Simulation summary

formula	symmetry	theory	electron DOS effective mass [mₑ]	CB effective density of states at 300 K [per cm³]	energy of the next same-spin conduction band above the lowest conduction band [eV]	m$_h$* [mₑ]	density-of-states mass m$_d$* for holes [mₑ]	N$_V$ (300 K) [per cm³]
Ag3PuBr7	Cm	r2SCAN+rVV10	12	1.1e+21	0.14	3.1	5.5	3.3e+20